Simulation summary

CaNi$_2$Si$_2$ (calcium nickel silicide) [I4/mmm]; r2SCAN; polarised reflectance contrast ΔR at 532 nm 24 points